compound	case	functional	remark	surface energy γ (mean of both faces, relative to the crystal and free H2O at 0 K) [J/m2]	energy measured from the monoclinic (P21/c) bulk and a reservoir of free H2O at 0 K [meV per cation]	energy of the parent bulk crystal relative to the bulk monoclinic (P21/c) phase [meV per cation]	ΔE_rxn per pair of charges added to the faces (clean-slab reference, H2O consumed, exothermic if negative) [eV]
free-standing (111) slab of polar orthorhombic (Pca21) ZrO2 with 5 cation layers	polar axis [001], adsorbed species: OH⁻ (positive face) and H⁺ (negative face), 1 each per 46 Å²	PBEsol on r²SCAN+rVV10 geometries	not checked against measurements	0.93	318.3	52.3	-2.055